DFT results

Sc2TaNbO8 [P2], Hf substituting for Sc (site 1 of 2), 1 in 4; DFT (PBEsol); calculated widest gap near the Fermi level: 3.683 eV; calculated gap between filled and empty levels: 0.000 eV
LaSiGeTaO8 [I-4m2], (100) surface, 6.9 Å film; DFT (r2SCAN); electron affinity: 3.96 eV
L12 AlFe3 [Pm-3m], (111) surface, 10.4 Å film; DFT (LDA); magnetic moment: 1.76 μB per atom
tetragonal NaFeAs [P4/nmm], Hf-on-Na substitution, 1 in every 8 substituted; WC; density of states within about 0.4 eV of the Fermi level: 0.686 states/eV per atom; net spin moment of the cell: 0.000 μB; largest spin moment on one atom: 2.173 μB
ordered NbMo0.5W0.5Se4, two-dimensional (2D) nanosheet; rSCAN (remark: doubtful: it includes the strain energy of another functional's geometry); energy of mixing from NbWSe4 and NbMoSe4 as such sheets: -1.829 meV/atom
tetragonal ordered CuGa0.5Al0.5Se2 [I-4], neutral Al vacancy, 40-atom cell, chemical potentials of the pure elements; PET-MAD-S 1.6 (machine-learned potential); formation energy: 3.18 eV
monoclinic AlIn3BP5 [Cm]; DFT (r2SCAN) (remark: doubtful: the cell and its end members may not have kept one structure); energy of mixing from In4BP5 and Al4BP5 in the Cm structure: 5.427 meV/atom
hexagonal BN [P-6m2], two-dimensional (2D) nanosheet, number of layers: 2; vdW-DF-cx (remark: doubtful); ionization energy: 5.98 eV
trigonal YScInN3 [P3m1], neutral Y-on-In antisite, 24-atom supercell; hybrid DFT (HSE06); calculated widest gap near the Fermi level: 1.994 eV; calculated gap between filled and empty levels: 1.994 eV
monoclinic Hf2TiSe6 [C2/m], two-dimensional (2D) nanosheet, number of layers: 2; DFT (LDA); work function: 5.59 eV
hexagonal ordered Sc0.625Al0.375N [P-6m2], neutral Al-on-Sc antisite (site 3 of 3), 48-atom cell, chemical potentials of the pure elements; DFT (PBEsol); formation energy: 0.67 eV
gamma-GaSe [R3m], two-dimensional (2D) nanosheet, number of layers: 3; HSE06@PBE; ionization energy: 5.67 eV; vs measured: GaSe (phase not stated): ionisation energy 5.4 eV
monoclinic InSe [C2/m], two-dimensional (2D) nanosheet, 1-layer slab; DFT (r2SCAN); electron effective mass: 0.32 electron masses
orthorhombic Ni3Fe (100) surface [Pmmn], 8.1-Å-thick slab; DFT (PBE); density of states within about 0.2 eV of the Fermi level: 1.072 states/eV per atom; spin polarisation near the Fermi level: -69.52 %; largest spin moment on one atom: 2.939 μB
monoclinic Pb4SnS5 [C2/m]; MACE-MPA-0 (machine-learned potential); volume: 26.8 Å³ per atom
In2GaAl2As5 [R3m], (11-20) surface, 4.1 Å film; MACE-MPA-0 (machine-learned potential); surface energy: 0.47 J/m²